Crystal  Space group  System  Functional  Remark  Change in the relaxed work of separation per Sb atom (its segregation energy from the crystal to the new surface, negative if it embrittles) [eV]  Relative change in the relaxed work of separation (from the pure crystal's) [%]
Cu  Fm-3m, No. 225  cleavage along a (111) plane doped with Sb at Cu sites, antimony sheet concentration 4.52/nm², equivalent to 1 in every 4 primitive planar cells, neutral supercell, split at an interlayer distance of 2.06 Å  DFT (r2SCAN)  this method missed its lab check  -2.09  -48.2